DFT results

With rev-vdW-DF2//r²SCAN+rVV10, we obtain for the reaction SiMe2(nOct)(NMe2) → C12H28NSi* + H* (by C-H scission; SiMe2(nOct)(NMe2) = (dimethylamino)dimethyl(octyl)silane) on clean Mo(110) surface (slab cell with a surface area of 1.54 nm²) (remark: not checked against measurements) an energy change from isolated reactants to adsorbed products, surface annealed of -2.51 eV.

With LDA on r²SCAN+rVV10 geometries, we obtain for a substrate-free ZrO2 film with a thickness of 3 cation layers, cut parallel to the (010) plane of the polar Pca21 crystal (polar c axis, bare surfaces) (remark: not checked against measurements; it may have no barrier to the lower form; only metastable) a surface energy (mean of both faces) of 2.24 J m⁻², a relative energy ΔE referenced to monoclinic P21/c bulk of 1289.2 meV per cation and an unsigned vacuum potential jump ΔV_vac between opposite faces of 0.30 eV.

Calculations on a Si–vacancy defect pair (Si_Al–V_Al) in alpha-Al2O3 (charge -2, atom: O with 1 Si at 1.76 Å and 2 Al at 1.80 to 1.81 Å, 1.8 Å from the defect) with DFT-r2SCAN yield a ground-state q_Bader(O) of -1.64 e and a change in O Bader charge relative to the perfect crystal of 0.03 e.

Calculations on the reaction HCOOH* → CHOH* + O* on Ru(0001) precovered with 1.9 (EtCp) per nm² (1.59 nm² cell) with harmonic transition-state theory on RPBE//rev-vdW-DF2 (remark: an adsorbed state may be short-lived) yield a log10 of the reverse reaction rate per site in s⁻¹ at unit coverages and 300 °C of 4.9.

With HSE06 on r²SCAN geometries, we obtain for an In atom (bonded to 5 O; 2.62 Å from the defect) at interstitial H (charge +1; as a hydroxyl; nearest metals Zn at 2.4 Å, Zn at 2.5 Å, Zn at 2.5 Å, Zn at 2.5 Å and In at 2.6 Å) in amorphous In-Zn mixed oxide with a molar In-to-Zn ratio of 1:3 (remark: such values missed their lab check, which had only other elements; a learned potential made the glass) a ¹¹⁵In nuclear quadrupole coupling constant (C_Q) of 239 MHz.

Calculations on an In atom (neighbours O at 2.14, 2.14, 2.15, 2.16, 2.33 and 2.35 Å; nearest metal In at 3.17 Å; 2.94 Å from the defect) at interstitial H (charge 0; as H on metal; nearest metals Zn at 1.8 Å, Ga at 2.7 Å, Zn at 2.9 Å, In at 2.9 Å and In at 3.2 Å) in amorphous In-Ga-Zn-O (In:Ga:Zn = 1:1:2) with LAK on r²SCAN geometries (remark: a learned potential made the glass; the structure isn't a minimum in HSE06; the isotropic part lacks core polarization; this form is never the stable one in HSE06) yield an A_iso(¹¹⁵In) of -38.8 MHz, a weakest principal hyperfine coupling to the indium-115 nucleus of -37.7 MHz, a principal ¹¹⁵In hyperfine coupling constant of intermediate magnitude of -38.9 MHz and a largest-magnitude principal value of the ¹¹⁵In hyperfine tensor of -39.8 MHz.

Calculations on the surface reaction CH2OH_ads → CH2_ads + OH_ads at the Si/Ti-terminated (0001) surface of Ti5Si3 with harmonic transition-state theory on optB88-vdW//rev-vdW-DF2 (remark: the same calculation in rev-vdW-DF2 missed its lab check on barriers; its magnetic state may differ from rev-vdW-DF2's; the program warned about an electronic state) yield a log10 of the reverse reaction rate per site in s⁻¹ at unit coverages and 300 °C of -7.4.

Calculations on the dissociation of adsorbed Hacac into adsorbed acac and H on Ir(111) (Hacac: acetylacetone (enol), acac: acetylacetonate) with RPBE//rev-vdW-DF2 (remark: not checked against measurements) yield an energy change of the surface reaction, each species adsorbed on its own of -0.14 eV.